Simulation summary

Formula & System & Method & Remark & A_iso(73Ge) of the atom with the highest spin population, q = 0 [MHz] \\
\hline
regular Si-Si bond with added F near the interface of SiO2 on Si0.75Ge0.25(001) strained to Si & in the Si0.75Ge0.25, 1.6 Å away from interface 1 & HSE06 & one site in one model; its depth differs with its charge; this method missed its lab check & -58.4 \\